Calculated properties

crystal, space group, system, functional, result
CuHfF7, "P21, #4", "double counting: following, kelvin: 600", "r2SCAN+DMFT at 600 K, paramagnetic", "paramagnetic DMFT band gap 4.9 eV; max. long-lived local moment m_z (DMFT, PM phase) 1.79 μB; maximum instantaneous local moment along a single axis (DMFT) 1.84 μB"
ScMnP, "Pnma, #62", "double counting: fixed, kelvin: 600", "r2SCAN+DMFT at 600 K with a fixed double counting, paramagnetic", paramagnetic DMFT band gap 0.0 eV; maximum instantaneous local moment along a single axis (DMFT) 2.64 μB